{"formula": "the reaction Al(CH3)3* → Al(CH3)2* + CH3* on Ru(10-15) precovered with 2.4 Me-amd per nm²", "case": "1.69 nm² cell, Me-amd: N,N'-dimethylacetamidinate", "xc": "harmonic transition-state theory on optB88-vdW//rev-vdW-DF2", "remark": "the same calculation in rev-vdW-DF2 missed its lab check on clean surfaces' barriers; the barrier may be far too high, as the path may not begin at the reactant's lowest pose; any barrier to entering the layer is left out; may be too fast, as any rise to the separated fragments isn't counted", "decadic logarithm of the reactive sticking coefficient at 300 °C in the absence of blocking by the layer": 0.0}